Computed values

r2SCAN gives NaFe4Sb12 (P1) (remark: the magnetic order is undecided) a total magnetic moment per atom of 0.06 μB/atom.